Calculated properties

r²SCAN gives SrPdF5 [C2/c] (remark: doubtful: a missing or small moment may come from starting with too little spin, or none) a lattice constant a of 9.558 Å, a lattice constant b of 6.539 Å and a lattice constant c of 8.416 Å.
TM gives a neutral Se vacancy (next to 2 Cr, 1 Ga and 1 Zn) in Zn2Cr3GaSe8 [R-3m] (28-atom cell, from the pure elements) (remark: not the ground state; doubtful: it includes the strain energy of another functional's geometry) a defect formation energy of 3.2 eV.